Calculated properties

HSE06 (partly with r2SCAN force constants) + T-matrix run on 4H-silicon carbide, Mn_Si defect, 4H polytype, quasi-cubic (k) Si site, charge +1, 2 unpaired electrons (remark: not checked against measurements; the defect's scattering is probably a little low; a weak resonance can come from the cell's size; leaves out scattering by the defect's spin or reorientation; from a small supercell, whose images affect the defect strongly) finished: resonant frequency of phonon–defect scattering = 6.2 THz
PBEsol (partly with r2SCAN force constants) + T-matrix run on 2H-AlN, bismuth-for-aluminum substitution, charge state +2 (remark: not checked against measurements; the defect's scattering is probably a little low; a weak resonance can come from the cell's size; from a small supercell, whose images affect the defect strongly) finished: resonant frequency of phonon–defect scattering = 2.9 THz